DFT results

r2SCAN+rVV10 predicts that the reaction NH2* + CF3C2H4SH → C3H4F3S* + NH3 on NH2/NH-terminated amorphous Si3N4 (4.3 NH2/nm², 4.3 NH/nm²) (1.16 nm² cell) (remark: not checked against measurements; its edge-sharing tetrahedra may be unusually reactive; one patch of a glass that a learned potential made; the slab has a lower form) has a reaction energy from the separated reactants to the adsorbed products of -0.89 eV, an E(separated products) − E(separated reactants) of -0.35 eV and a byproduct desorption energy, E_des of 0.54 eV. RPBE//rev-vdW-DF2 gives AlH2(CH2CHCH2)* dissociation into AlH2* and CH2CHCH2* on the Al/Co-terminated CoAl(110) surface (remark: this method puts whole depositions too far uphill) an energy of reaction with all species adsorbed separately of 0.15 eV. optB88-vdW//rev-vdW-DF2 predicts that *CH3CC → *CH2CC + *H on the Co/Si-terminated CoSi(100) facet (remark: not checked against measurements) has an energy of reaction with all species adsorbed separately of 0.71 eV. optB88-vdW//r2SCAN+rVV10 predicts that the reaction OH* + PhCOOH → C7H5O2* + H2O (PhCOOH = benzoic acid) on amorphous SiO2 surface with an OH density of 4.1 nm⁻² (1.45 nm² cell) (remark: not checked against measurements; one patch of a glass that a learned potential made; the slab has a lower form) has a reaction energy from the separated reactants to the adsorbed products of -1.03 eV, an E(separated products) − E(separated reactants) of -0.35 eV and a byproduct desorption energy, E_des of 0.68 eV. r2SCAN on r2SCAN+rVV10 geometries predicts that the reaction Si-H + H2 → Si-H + H2 of one molecule with one Si-H bond in hydrogenated amorphous silicon nitride (SiN:H) with 20% H (modelled as Si44N62H26) (at one 1.48 Å bond picked for a low transition state, with the attacked Si bonded to 1 H and 3 N, and the leaving H to 1 Si) (remark: the same calculation in r2SCAN+rVV10 missed its lab check on reaction energies; the glass is a bond-switching model; an exchange, so it measures only a rearrangement of the glass) has a final-state energy relative to the free reactant molecule and pristine glass (by-product in the gas phase, negative if exoergic) of 0.00 eV. rev-vdW-DF2 gives the reaction Al(CH2CHCH2)(C2H5)2* → Al(C2H5)2* + CH2CHCH2* on Al/Ir-terminated IrAl(110) (remark: this method puts whole depositions too far uphill) an energy of reaction with all species adsorbed separately of -0.44 eV. optB88-vdW//r2SCAN+rVV10 gives the reaction AlMe3 → C3H8Al* + H* (by C-H scission; AlMe3 = trimethylaluminium) at a full inhibitor layer of bis(dimethylamino)dimethylsilane (bound by SiMe2(NMe2)2 → SiC6H17N2* + ½ H2; 1.9 per nm²) on bare Ru(0001) slab (1.57 nm² cell) (remark: not checked against measurements; other bonds change too; the inhibitors move aside, over an unknown barrier) a reaction energy from the separated reactants to the adsorbed products of -0.97 eV. r2SCAN+rVV10//rev-vdW-DF2 gives BHOH* dissociation to BOH* + H* at the (111) surface of molybdenum (remark: not checked against measurements) an energy of reaction with all species adsorbed separately of -0.07 eV. PBE0-D3(BJ) on r2SCAN+rVV10 geometries predicts that the reaction Si-O + NH3 → Si-NH2 + H-O of one molecule with one Si-O bond in amorphous Si40O40N18C10H14 cell representing SiOCN with 11 at.% H (at one 1.62 Å bond picked as typical, with the attacked Si bonded to 3 O and 1 N, and the leaving O to 2 Si at an angle of 120° to the bond) (remark: the same calculation in r2SCAN+rVV10 missed its lab check on reaction energies; the glass is a bond-switching model; the attacked bond doesn't fully break) has an overall reaction energy from the free gas molecule and guest-free glass to the product (negative if downhill) of 1.46 eV. RPBE//rev-vdW-DF2 predicts that the reaction star-C4* → CCC* + C* on Si-terminated IrSi(011) (axes b < a < c) (star-C4: three bare carbon atoms around a fourth) (remark: not checked against measurements) has an energy of reaction with all species adsorbed separately of 0.30 eV. r2SCAN+rVV10//rev-vdW-DF2 gives the reaction Al(C2H5)3* + TiF4* → Al(C2H5)3F* + TiF3* on Al-terminated γ-TiAl(110) (remark: this method puts whole depositions too far uphill; the energy of spin polarization is rev-vdW-DF2's; the slab's lower magnetic state isn't used) an energy of reaction with all species adsorbed separately of 0.76 eV. optB88-vdW//rev-vdW-DF2 predicts that the step in which adsorbed CH2C and adsorbed O react to give adsorbed CHC and adsorbed OH on W(110) (remark: not checked against measurements) has an energy of reaction with all species adsorbed separately of 0.22 eV. RPBE//rev-vdW-DF2 gives the reaction (Cp)* → cyclo[CCHCHCHCH]* + H* on Si-terminated ZrSi2(021) (axes c < a < b) (remark: not checked against measurements) an energy of reaction with all species adsorbed separately of -0.41 eV. PBE0-D3(BJ) on r2SCAN+rVV10 geometries predicts that the reaction Si-N + H2 → Si-H + H-N of one molecule with one Si-N bond in amorphous Si2N2O (lowest found in a search over such bonds) (remark: the same calculation in r2SCAN+rVV10 missed its lab check on reaction energies; a learned potential made the glass) has an overall reaction energy from the free gas molecule and guest-free glass to the product (negative if downhill) of -0.94 eV. optB88-vdW//rev-vdW-DF2 predicts that the reaction chd* → cyclo[CH2CHCHCHCHCH]* + H* on Si-terminated hexagonal MoSi2(10-11) (chd: 1,3-cyclohexadiene) (remark: not checked against measurements) has an energy of reaction with all species adsorbed separately of 0.28 eV. RPBE//rev-vdW-DF2 predicts that the reaction CH2C(O)CHC(O)O* → CH2C(CH)O* + CO2* on Cu(111) (remark: not checked against measurements) has an energy of reaction with all species adsorbed separately of 0.05 eV. PBE0-D3(BJ) on r2SCAN+rVV10 geometries gives the reaction Mg-O + H2O → Mg-OH + H-O of one molecule with one Mg-O bond in MgSiO3 (amorphous) (lowest found in a search over such bonds) (remark: the same calculation in r2SCAN+rVV10 missed its lab check on reaction energies; a learned potential made the glass; the search is unsure in glasses with a metal; the attacked bond doesn't fully break) an overall reaction energy from the free gas molecule and guest-free glass to the product (negative if downhill) of -1.13 eV. r2SCAN+rVV10//rev-vdW-DF2 gives dissociation of adsorbed AlFI3 into AlI3* and F* on Al-terminated Al3Ti(110) (remark: this method puts whole depositions too far uphill) an energy of reaction with all species adsorbed separately of -0.46 eV. rev-vdW-DF2//r2SCAN+rVV10 gives the reaction [C4H9S]* + HfCp2Cl2 → Cl* + [C4H9S]Hf(C5H5)2Cl (HfCp2Cl2 = dichlorobis(cyclopentadienyl)hafnium) at a full inhibitor layer of butanethiol (bound by BuSH + OH* → C4H9S* + H2O; 3.3 per nm²), less one molecule per cell, on amorphous HfO2 surface with an OH density of 6.7 nm⁻² (1.19 nm² cell) (remark: not checked against measurements; one patch of a glass that a learned potential made) an E(separated products) − E(separated reactants) of 0.49 eV. RPBE//rev-vdW-DF2 gives dissociation of adsorbed PF3 into PF2* and F* on Si-terminated NiSi2(111) (remark: not checked against measurements) an energy of reaction with all species adsorbed separately of -0.94 eV. optB88-vdW//rev-vdW-DF2 predicts that surface decomposition of SiBr2I2* to SiBr2I* + I* on the Si termination of TiSi2(111) in the C54 phase (remark: not checked against measurements) has an energy of reaction with all species adsorbed separately of -1.18 eV. rev-vdW-DF2 gives dissociation of adsorbed CHCHC into CCHC* and H* on Al-terminated Al3Ta(110) (remark: not checked against measurements) an energy of reaction with all species adsorbed separately of 0.71 eV. optB88-vdW//rev-vdW-DF2 gives the reaction CCHC* → CHC* + C* on Rh(211) (remark: not checked against measurements) an energy of reaction with all species adsorbed separately of -0.80 eV. rev-vdW-DF2//r2SCAN+rVV10 predicts that the etch step *AlBr + *Br → AlBr2(g) (the Al is an adatom, and takes Br from the terrace) on RuAl(110) with a terrace Br coverage of 1.0 nm⁻² (1.00 nm² cell) (remark: not checked against measurements; its electronic state is in doubt; r2SCAN+rVV10's magnetism here may be an artefact) has a reaction energy with the adsorbed products as the final state of 0.44 eV. PBE0-D3(BJ) on r2SCAN+rVV10 geometries predicts that the reaction Si-CH3 + HCl → Si-Cl + CH4 of one molecule with one Si-CH3 bond in Si40C44H60 model of a-SiC:H at 42 at% H (lowest found in a search over such bonds) (remark: the same calculation in r2SCAN+rVV10 missed its lab check on reaction energies; the glass is a bond-switching model) has a final-state energy relative to the free reactant molecule and pristine glass (by-product in the gas phase, negative if exoergic) of -1.32 eV. r2SCAN on r2SCAN+rVV10 geometries gives the reaction Si-CH3 + NH3 → Si-NH2 + CH4 of one molecule with one Si-CH3 bond in porous organosilicate glass (SiCOH) with two methyl groups to three Si (modelled as Si27C18O45H54) (at one 1.84 Å bond picked for a low transition state, with the attacked Si bonded to 3 O and 1 C, and the leaving C to 3 H and 1 Si at angles of 109°, 112° and 112° to the bond) (remark: the same calculation in r2SCAN+rVV10 missed its lab check on reaction energies; the glass is a bond-switching model) a final-state energy relative to the free reactant molecule and pristine glass (by-product in the gas phase, negative if exoergic) of -0.73 eV. r2SCAN+rVV10//rev-vdW-DF2 predicts that the reaction Al(N(CH3)2)2(acac)* → Al(N(CH3)2)2* + acac* on Al-terminated θ-CuAl2(001) (acac: acetylacetonate) (remark: this method puts whole depositions too far uphill; the surface itself rearranges) has an energy of reaction with all species adsorbed separately of 0.18 eV. rev-vdW-DF2 predicts that the reaction Hdmap* → dmap* + H* on Ni-terminated δ-Ni2Si(100) (axes b < a < c) (Hdmap: 1-dimethylamino-2-propanol, dmap: 1-dimethylamino-2-propoxide) (remark: not checked against measurements) has an energy of reaction with all species adsorbed separately of -0.39 eV. HSE06-D3(BJ)//r2SCAN+rVV10 gives the reaction Cl* + H* → HCl(g) (recombinative desorption) at the two atoms of one dimer (Ge-Cl and Ge-H) on otherwise H-covered Si(001)-2×1, with its top two layers of Ge (2.36 nm² cell) (remark: not checked against measurements) a reaction energy ΔEr to the isolated products of 2.10 eV, a ΔE(ads. products), pre-desorption reaction energy of 1.76 eV and an E_des (product) of 0.34 eV. PBE0-D3(BJ) on r2SCAN+rVV10 geometries gives the reaction B-N + H2 → B-H + H-N of one molecule with one B-N bond in amorphous Si28B24N54C8H10 cell representing SiBCN with 8 at.% H (mean over 3 typical bonds) (remark: the same calculation in r2SCAN+rVV10 missed its lab check on reaction energies; the glass is a bond-switching model; this glass's gap and easiest reactions may be those of defects; at some sites the attacked bond doesn't fully break) an overall reaction energy from the free gas molecule and guest-free glass to the product (negative if downhill) of 0.07 eV. RPBE//r2SCAN+rVV10 gives the reaction HfCp(NMe2)3 → Hf(C5H5)(NMe2)2* + NMe2* (HfCp(NMe2)3 = (cyclopentadienyl)tris(dimethylamido)hafnium) on bare TiN(100) (1.16 nm² cell) (remark: not checked against measurements) a reaction energy from the separated reactants to the adsorbed products, with the surface annealed of 1.63 eV. r2SCAN on r2SCAN+rVV10 geometries gives the reaction Si-CH3 + NH3 → Si-NH2 + CH4 of one molecule with one Si-CH3 bond in hydrogenated amorphous SiCN with 39 atomic percent hydrogen (simulated as Si36N22C28H54) (at one 1.87 Å bond picked as typical, with the attacked Si bonded to 2 N and 2 C, and the leaving C to 3 H and 1 Si at angles of 107°, 111° and 115° to the bond) (remark: the same calculation in r2SCAN+rVV10 missed its lab check on reaction energies; the glass is a bond-switching model) a final-state energy relative to the free reactant molecule and pristine glass (by-product in the gas phase, negative if exoergic) of -0.77 eV.